Relaxed structures from a DFT study of Al(C2H5)3 adsorbed on Al/Co-terminated CoAl(110) precovered with 2.2 PF3 per nm²

They can include metastable forms and reference structures, such as a clean host or a free molecule. Learned potentials proposed many of the starting structures, and made any amorphous part.

A slab (Al33C6Co32F6H15P2), relaxed in rev-vdW-DF2 with the first 32 atoms held:
94
Lattice="9.8332 0 0 -3.2777 9.2708 0 0 0 25" pbc="T T F"
Al 0 0 6
Co 2.458 0 6
Al 4.917 0 6
Co 7.375 0 6
Co -0.819 2.318 6
Al 1.639 2.318 6
Co 4.097 2.318 6
Al 6.555 2.318 6
Al -1.639 4.635 6
Co 0.819 4.635 6
Al 3.278 4.635 6
Co 5.736 4.635 6
Co -2.458 6.953 6
Al 0 6.953 6
Co 2.458 6.953 6
Al 4.917 6.953 6
Co 0.819 1.159 8.007
Al 3.278 1.159 8.007
Co 5.736 1.159 8.007
Al 8.194 1.159 8.007
Al 0 3.477 8.007
Co 2.458 3.477 8.007
Al 4.917 3.477 8.007
Co 7.375 3.477 8.007
Co -0.819 5.794 8.007
Al 1.639 5.794 8.007
Co 4.097 5.794 8.007
Al 6.555 5.794 8.007
Al -1.639 8.112 8.007
Co 0.819 8.112 8.007
Al 3.278 8.112 8.007
Co 5.736 8.112 8.007
Co 2.427 0.019 10.011
Al 4.913 0.009 9.99
Co -0.795 2.299 10.013
Al 1.647 2.332 10.044
Co 4.091 2.337 9.989
Al 6.565 2.312 9.992
Co 0.811 4.643 10.008
Al 3.287 4.644 10.018
Co 5.732 4.633 10.005
Al 8.189 4.631 10.024
Co -2.452 6.939 10.016
Al 4.905 6.93 10.044
Al -0.012 6.964 10.008
Co 2.469 6.96 9.99
Co 4.103 9.255 9.988
Al 6.545 9.267 10.044
Co 5.727 1.175 11.893
Co 7.358 3.451 11.918
Co 0.802 8.145 11.903
Al 3.306 1.171 12.044
Al -0.018 3.487 12.035
Co 2.479 3.57 12.007
Al 1.611 5.857 11.989
Co 5.69 8.059 11.982
Al 8.162 1.132 12.112
Co 0.826 1.178 12.136
Al 4.95 3.457 12.119
Co -0.816 5.81 12.108
Co 4.043 5.751 12.083
Al 6.546 5.786 12.105
Al -1.682 8.117 12.07
Al 3.246 8.145 12.127
C 3.642 4.207 13.734
H 2.559 3.872 13.838
H 3.555 5.263 14.089
P -0.575 5.876 14.128
P 0.925 1.28 14.169
Al 4.902 7.497 14.205
H 2.298 8.443 14.267
H 4.491 2.344 14.582
C 4.456 3.423 14.796
F 0.879 5.68 14.787
H 5.498 3.77 14.865
C 3.164 8.284 14.944
F 2.265 0.92 14.963
H 6.951 1.145 15.04
F 0.661 2.65 14.953
F -0.925 7.187 14.966
F -0.037 0.41 15.11
F -1.303 4.845 15.09
H 6.29 5.663 15.376
H 2.82 7.483 15.626
C 6.684 0.316 15.721
C 5.826 6.599 15.723
H 3.99 3.552 15.787
H 6.674 7.241 16.014
H 5.783 0.63 16.275
H 7.503 0.221 16.45
H 4.066 5.707 16.714
C 4.95 6.32 16.954
H 4.577 7.25 17.407
H 5.512 5.781 17.735

A slab (Al33C6Co32F6H15P2), relaxed in rev-vdW-DF2 with the first 32 atoms held:
94
Lattice="9.8332 0 0 -3.2777 9.2708 0 0 0 25" pbc="T T F"
Al 0 0 6
Co 2.458 0 6
Al 4.917 0 6
Co 7.375 0 6
Co -0.819 2.318 6
Al 1.639 2.318 6
Co 4.097 2.318 6
Al 6.555 2.318 6
Al -1.639 4.635 6
Co 0.819 4.635 6
Al 3.278 4.635 6
Co 5.736 4.635 6
Co -2.458 6.953 6
Al 0 6.953 6
Co 2.458 6.953 6
Al 4.917 6.953 6
Co 0.819 1.159 8.007
Al 3.278 1.159 8.007
Co 5.736 1.159 8.007
Al 8.194 1.159 8.007
Al 0 3.477 8.007
Co 2.458 3.477 8.007
Al 4.917 3.477 8.007
Co 7.375 3.477 8.007
Co -0.819 5.794 8.007
Al 1.639 5.794 8.007
Co 4.097 5.794 8.007
Al 6.555 5.794 8.007
Al -1.639 8.112 8.007
Co 0.819 8.112 8.007
Al 3.278 8.112 8.007
Co 5.736 8.112 8.007
Al 0.007 0.001 10.021
Co 2.465 0 10.007
Al 1.631 2.322 9.995
Co 4.103 2.3 9.988
Al 6.546 2.302 10.046
Co 8.988 2.333 10.01
Al -1.63 4.64 10.044
Co 0.811 4.647 9.982
Al 3.281 4.63 9.989
Co 5.766 4.617 10.014
Al 4.928 6.94 10.017
Co -2.463 6.965 10.017
Al 0.012 6.973 10.046
Co 2.452 6.953 9.983
Al 1.633 9.265 10.02
Co 4.108 9.262 10.01
Co 0.835 1.172 11.917
Co 2.472 3.471 11.894
Co 4.103 5.753 11.92
Co 5.717 1.062 12.016
Al 8.21 1.148 12.034
Al 4.89 3.463 12.044
Co -0.778 5.828 11.995
Al 3.317 8.045 12.001
Al 3.247 1.187 12.109
Al 0.034 3.492 12.09
Co 7.369 3.457 12.14
Al 1.656 5.776 12.073
Al 6.593 5.792 12.073
Al -1.615 8.104 12.107
Co 5.746 8.104 12.111
Co 0.888 8.158 12.068
C 4.516 0.433 13.734
H 5.599 0.721 13.895
P 5.562 8.073 14.138
H 1.245 8.628 14.05
P 7.245 3.354 14.164
Al -0.101 6.037 14.333
H 3.263 5.487 14.529
H 3.732 2.312 14.603
H 1.339 3.85 14.638
H 2.61 0.954 14.755
C 3.677 1.226 14.772
F 4.137 8.316 14.835
F 7.631 2.039 14.982
F 5.881 3.619 14.952
F 5.91 6.763 14.98
F 8.116 4.338 15.117
F 6.351 9.094 15.063
C 1.277 4.814 15.179
H -1.152 8.243 15.25
C 2.692 5.33 15.465
C -0.789 7.308 15.701
H 4.057 1.024 15.787
H 2.688 6.29 16.001
H 0.774 4.581 16.14
H 3.28 4.617 16.069
H -1.688 6.834 16.133
H 1.139 8.076 16.459
C 0.207 7.618 16.83
H 0.5 6.706 17.371
H -0.22 8.312 17.573

A slab (Al33C6Co32F6H15P2), relaxed in rev-vdW-DF2 with the first 32 atoms held:
94
Lattice="9.8332 0 0 -3.2777 9.2708 0 0 0 25" pbc="T T F"
Al 0 0 6
Co 2.458 0 6
Al 4.917 0 6
Co 7.375 0 6
Co -0.819 2.318 6
Al 1.639 2.318 6
Co 4.097 2.318 6
Al 6.555 2.318 6
Al -1.639 4.635 6
Co 0.819 4.635 6
Al 3.278 4.635 6
Co 5.736 4.635 6
Co -2.458 6.953 6
Al 0 6.953 6
Co 2.458 6.953 6
Al 4.917 6.953 6
Co 0.819 1.159 8.007
Al 3.278 1.159 8.007
Co 5.736 1.159 8.007
Al 8.194 1.159 8.007
Al 0 3.477 8.007
Co 2.458 3.477 8.007
Al 4.917 3.477 8.007
Co 7.375 3.477 8.007
Co -0.819 5.794 8.007
Al 1.639 5.794 8.007
Co 4.097 5.794 8.007
Al 6.555 5.794 8.007
Al -1.639 8.112 8.007
Co 0.819 8.112 8.007
Al 3.278 8.112 8.007
Co 5.736 8.112 8.007
Al 0 -0.001 9.998
Al 1.633 2.323 9.994
Co 4.098 2.308 9.98
Al 6.557 2.313 10.016
Co 8.989 2.334 10.009
Al -1.634 4.638 10.036
Co 0.814 4.647 9.991
Al 3.272 4.63 10.016
Co 5.739 4.635 10.03
Co 2.464 6.946 10.03
Co -2.45 6.954 9.986
Al 0.01 6.971 10.047
Al 4.925 6.952 10.018
Co -0.802 9.26 9.999
Al 1.63 9.258 10.045
Co 4.09 9.268 9.977
Co 0.825 1.169 11.902
Co 5.75 1.158 11.931
Co 2.438 3.462 11.923
Co 5.743 8.114 11.927
Al 4.894 3.463 12.019
Co -0.801 5.838 11.964
Al 3.302 8.114 12.041
Al 8.232 1.122 12.065
Al 3.248 1.178 12.079
Co 7.358 3.446 12.123
Al 0.007 3.482 12.099
Al 1.623 5.796 12.08
Co 4.095 5.781 12.1
Al 6.594 5.806 12.064
Al -1.659 8.139 12.093
Co 0.838 8.174 12.22
P 7.343 3.159 14.144
P 4.174 5.707 14.129
Al -0.267 6.861 14.217
C 1.175 8.751 14.248
H 2.256 8.973 14.272
H 4.04 1.626 14.43
H 1.601 5.141 14.634
H -2.138 8.664 14.681
F 8.292 2.06 14.827
H 2.648 0.621 14.858
C 3.742 0.678 14.901
F 6.022 2.692 14.909
F 3.65 4.445 14.949
F 5.561 5.761 14.909
F 3.483 6.828 15.029
H 7.183 7.033 14.976
H 1.193 7.92 15.007
H 0.08 4.519 15.142
F 7.697 4.308 15.177
C 0.71 5.418 15.216
C -1.816 7.72 15.163
H 4.03 0.77 15.963
C 1.092 5.654 16.683
C -1.681 7.919 16.682
H 1.635 6.599 16.837
H -0.791 8.502 16.964
H 1.742 4.846 17.062
H -2.557 8.445 17.097
H -1.612 6.951 17.198
H 0.201 5.683 17.325

A slab (Al33C6Co32F6H15P2), relaxed in rev-vdW-DF2 with the first 32 atoms held:
94
Lattice="9.8332 0 0 -3.2777 9.2708 0 0 0 25" pbc="T T F"
Al 0 0 6
Co 2.458 0 6
Al 4.917 0 6
Co 7.375 0 6
Co -0.819 2.318 6
Al 1.639 2.318 6
Co 4.097 2.318 6
Al 6.555 2.318 6
Al -1.639 4.635 6
Co 0.819 4.635 6
Al 3.278 4.635 6
Co 5.736 4.635 6
Co -2.458 6.953 6
Al 0 6.953 6
Co 2.458 6.953 6
Al 4.917 6.953 6
Co 0.819 1.159 8.007
Al 3.278 1.159 8.007
Co 5.736 1.159 8.007
Al 8.194 1.159 8.007
Al 0 3.477 8.007
Co 2.458 3.477 8.007
Al 4.917 3.477 8.007
Co 7.375 3.477 8.007
Co -0.819 5.794 8.007
Al 1.639 5.794 8.007
Co 4.097 5.794 8.007
Al 6.555 5.794 8.007
Al -1.639 8.112 8.007
Co 0.819 8.112 8.007
Al 3.278 8.112 8.007
Co 5.736 8.112 8.007
Al 0.013 0.01 10.034
Co 2.453 0.008 10.017
Al 4.926 0.004 9.998
Co 7.383 0.009 9.975
Al 1.621 2.308 10.028
Co 4.084 2.326 9.983
Al 6.535 2.308 10.023
Co 9.017 2.301 9.997
Co 0.808 4.645 10.006
Al 3.28 4.635 10.033
Co 5.715 4.639 10.014
Al 8.189 4.63 10.013
Co -2.429 6.944 10.01
Co 2.471 6.942 10.015
Al 0.016 6.958 10.041
Al 4.932 6.952 10.003
Co 7.355 3.455 11.927
Co 5.767 8.114 11.915
Co 5.676 1.036 12.038
Al 3.273 1.198 12.004
Al -0.018 3.467 11.991
Co 2.43 3.451 11.97
Al 6.563 5.777 12.025
Al -1.599 8.106 12.046
Co 0.912 8.15 12.001
Al 3.348 8.09 11.993
Al 8.138 1.169 12.05
Al 4.909 3.417 12.106
Co -0.817 5.782 12.118
Al 1.652 5.772 12.07
Co 4.137 5.805 12.116
Co 0.809 1.12 12.224
C 4.681 0.279 13.691
H 0.981 8.451 13.71
Al 1.748 2.507 13.997
H 3.784 0.838 14.065
P -0.872 5.566 14.133
P 4.208 5.942 14.141
H 9.065 0.444 14.168
C 0.254 0.84 14.307
H -2.289 8.093 14.603
H 3.263 8.984 14.743
C 5.63 0.303 14.912
F -0.322 4.225 14.867
F 5.022 7.101 14.89
H 0.01 1.71 14.964
F 4.785 4.756 15.037
F 7.595 5.585 14.962
F 2.87 6.157 14.996
H 5.941 1.336 15.124
F -0.093 6.558 15.112
C -2.264 9.058 15.127
H 2.074 0.035 15.298
H 1.847 9.167 15.807
C 2.342 2.856 15.859
H 2.539 3.939 15.856
H 3.341 2.395 15.979
H -2.734 8.897 16.111
H 0.458 2.981 16.98
C 1.454 2.519 17.064
H 1.309 1.438 17.192
H 1.902 2.895 17.997

A slab (Al33C6Co32F6H15P2), relaxed in rev-vdW-DF2 with the first 32 atoms held:
94
Lattice="9.8332 0 0 -3.2777 9.2708 0 0 0 25" pbc="T T F"
Al 0 0 6
Co 2.458 0 6
Al 4.917 0 6
Co 7.375 0 6
Co -0.819 2.318 6
Al 1.639 2.318 6
Co 4.097 2.318 6
Al 6.555 2.318 6
Al -1.639 4.635 6
Co 0.819 4.635 6
Al 3.278 4.635 6
Co 5.736 4.635 6
Co -2.458 6.953 6
Al 0 6.953 6
Co 2.458 6.953 6
Al 4.917 6.953 6
Co 0.819 1.159 8.007
Al 3.278 1.159 8.007
Co 5.736 1.159 8.007
Al 8.194 1.159 8.007
Al 0 3.477 8.007
Co 2.458 3.477 8.007
Al 4.917 3.477 8.007
Co 7.375 3.477 8.007
Co -0.819 5.794 8.007
Al 1.639 5.794 8.007
Co 4.097 5.794 8.007
Al 6.555 5.794 8.007
Al -1.639 8.112 8.007
Co 0.819 8.112 8.007
Al 3.278 8.112 8.007
Co 5.736 8.112 8.007
Co 2.44 0.007 10.011
Al 4.918 0.001 10.03
Co 7.369 0.009 10.002
Co -0.793 2.3 10.014
Al 1.64 2.319 10.025
Co 4.105 2.318 9.994
Al 6.555 2.318 10.025
Al -1.639 4.634 9.992
Co 0.824 4.627 9.98
Al 3.276 4.634 10.025
Co 5.715 4.656 10.007
Al 0 6.95 10.008
Co 2.473 6.943 10.012
Al 4.918 6.959 10.026
Co 7.368 6.954 9.981
Al 6.552 9.268 10.029
Co 2.467 3.465 11.942
Co 7.396 3.5 11.908
Co -0.83 5.771 11.918
Co 5.73 8.115 11.945
Al 3.297 1.149 12.022
Co 5.739 1.165 12.027
Co 0.807 8.089 11.96
Co 0.834 1.151 12.134
Al 8.188 1.184 12.091
Al -0.011 3.501 12.098
Al 4.943 3.487 12.071
Al 1.611 5.772 12.059
Co 4.097 5.811 12.112
Al 6.587 5.788 12.101
Al -1.644 8.067 12.064
Al 3.262 8.133 12.058
H 5.468 1.002 14.013
P 0.932 1.194 14.148
P 4.123 5.887 14.145
H 0.807 7.855 14.102
H 4.87 2.625 14.573
H 7.374 2.68 14.754
F 2.421 1.078 14.929
C 5.399 1.711 14.906
F 4.051 7.283 14.922
H -0.728 7.536 14.946
F 0.484 2.438 15.034
F 2.973 5.18 14.991
F 5.336 5.302 15
H 0.573 6.335 14.992
C 0.363 7.418 15.045
F 0.271 0.089 15.082
C 6.782 2.06 15.453
H 7.37 1.154 15.674
Al 4.181 0.811 16.229
C 0.909 8.107 16.293
H 6.697 2.637 16.389
H 1.952 7.785 16.468
H 2.557 3.547 16.937
H 4.268 3.868 17.249
H 0.339 7.765 17.175
C 3.379 3.35 17.642
C 3.624 1.845 17.812
H 2.719 1.355 18.217
H 4.401 1.674 18.582
H 3.113 3.84 18.592

A slab (Al33C6Co32F6H15P2), relaxed in rev-vdW-DF2 with the first 32 atoms held:
94
Lattice="9.8332 0 0 -3.2777 9.2708 0 0 0 25" pbc="T T F"
Al 0 0 6
Co 2.458 0 6
Al 4.917 0 6
Co 7.375 0 6
Co -0.819 2.318 6
Al 1.639 2.318 6
Co 4.097 2.318 6
Al 6.555 2.318 6
Al -1.639 4.635 6
Co 0.819 4.635 6
Al 3.278 4.635 6
Co 5.736 4.635 6
Co -2.458 6.953 6
Al 0 6.953 6
Co 2.458 6.953 6
Al 4.917 6.953 6
Co 0.819 1.159 8.007
Al 3.278 1.159 8.007
Co 5.736 1.159 8.007
Al 8.194 1.159 8.007
Al 0 3.477 8.007
Co 2.458 3.477 8.007
Al 4.917 3.477 8.007
Co 7.375 3.477 8.007
Co -0.819 5.794 8.007
Al 1.639 5.794 8.007
Co 4.097 5.794 8.007
Al 6.555 5.794 8.007
Al -1.639 8.112 8.007
Co 0.819 8.112 8.007
Al 3.278 8.112 8.007
Co 5.736 8.112 8.007
Co 2.443 0.009 10.007
Al 4.915 0.01 10.021
Co 7.366 0.018 9.983
Co -0.809 2.309 10.015
Al 1.64 2.32 10.014
Co 4.12 2.311 10.017
Al 6.554 2.321 10.029
Co 0.814 4.638 9.99
Al 3.267 4.642 10.025
Co 5.721 4.64 10.03
Al 8.189 4.621 10.037
Co -2.453 6.947 9.987
Co 2.471 6.941 9.999
Al 0 6.951 10
Al 4.924 6.953 10.002
Al -3.266 9.261 10.015
Co 2.443 3.47 11.929
Co 0.803 8.096 11.918
Al 3.256 8.135 11.945
Co 5.73 8.102 11.923
Al 3.268 1.147 12.034
Al 8.249 1.116 12
Co 7.357 3.388 12.045
Al 4.844 3.532 12.043
Co -0.802 5.798 11.995
Al 6.614 5.783 12.05
Co 0.839 1.153 12.117
Al -0.008 3.498 12.063
Al 1.622 5.782 12.101
Co 4.126 5.861 12.122
Al -1.629 8.066 12.096
Co 5.736 1.208 12.181
H 5.65 0.387 13.642
C 6.084 2.675 13.688
H 7.1 3.144 13.886
P 0.89 1.139 14.148
P 4.183 6.384 14.086
H 5.347 3.361 14.156
C 5.971 1.32 14.34
Al -0.791 5.404 14.335
F 3.023 7.293 14.737
F 5.35 7.28 14.715
H 6.907 0.968 14.796
H 1.76 5.042 14.937
F -0.366 1.623 15.02
F 1.978 1.975 14.964
H 6.537 5.142 14.976
F -2.157 9.054 14.964
H 5.147 1.272 15.067
F 4.174 5.286 15.245
C 0.811 5.121 15.485
C 7.462 5.29 15.546
H 0.683 4.14 15.978
H 7.343 6.28 16.023
H 0.92 7.237 16.105
H 7.688 3.194 16.198
C 7.566 4.202 16.627
C 0.875 6.23 16.552
H 1.761 6.129 17.201
H -0.011 6.209 17.205
H 6.666 4.176 17.265
H -1.404 4.362 17.289

A slab (Al32Co32F6P2), relaxed in rev-vdW-DF2 with the first 32 atoms held:
72
Lattice="9.8332 0 0 -3.2777 9.2708 0 0 0 25" pbc="T T F"
Al 0 0 6
Co 2.458 0 6
Al 4.917 0 6
Co 7.375 0 6
Co -0.819 2.318 6
Al 1.639 2.318 6
Co 4.097 2.318 6
Al 6.555 2.318 6
Al -1.639 4.635 6
Co 0.819 4.635 6
Al 3.278 4.635 6
Co 5.736 4.635 6
Co -2.458 6.953 6
Al 0 6.953 6
Co 2.458 6.953 6
Al 4.917 6.953 6
Co 0.819 1.159 8.007
Al 3.278 1.159 8.007
Co 5.736 1.159 8.007
Al 8.194 1.159 8.007
Al 0 3.477 8.007
Co 2.458 3.477 8.007
Al 4.917 3.477 8.007
Co 7.375 3.477 8.007
Co -0.819 5.794 8.007
Al 1.639 5.794 8.007
Co 4.097 5.794 8.007
Al 6.555 5.794 8.007
Al -1.639 8.112 8.007
Co 0.819 8.112 8.007
Al 3.278 8.112 8.007
Co 5.736 8.112 8.007
Al 0.004 0 10.009
Co 2.459 0 9.988
Co 7.375 0 9.986
Al 1.637 2.313 10.009
Co 4.094 2.316 9.991
Al 6.551 2.313 10.028
Co 8.99 2.333 10.012
Al -1.634 4.64 10.03
Co 0.819 4.635 9.991
Al 3.273 4.631 10.03
Co 5.736 4.635 10.032
Co 2.482 6.938 10.012
Co -2.455 6.955 9.992
Al 0.002 6.957 10.009
Al 4.921 6.957 10.029
Al 1.635 9.27 10.01
Co 5.722 1.144 11.94
Co 0.821 1.157 11.928
Co 2.444 3.452 11.94
Co -0.804 5.819 11.94
Co 0.818 8.112 11.928
Co 5.751 8.126 11.94
Al 8.208 1.136 12.088
Al 0.015 3.47 12.095
Al 4.896 3.459 12.062
Co 7.37 3.474 12.104
Al 1.625 5.8 12.094
Co 4.102 5.794 12.105
Al 6.576 5.811 12.063
Al 3.265 8.133 12.089
Al 3.268 1.142 12.153
Al -1.629 8.129 12.154
P 7.389 3.357 14.146
P 4.076 5.898 14.147
F 8.152 2.17 14.888
F 3.308 7.079 14.893
F 6.03 3.202 14.956
F 8.001 4.524 15.025
F 3.462 4.724 15.015
F 5.432 6.049 14.965
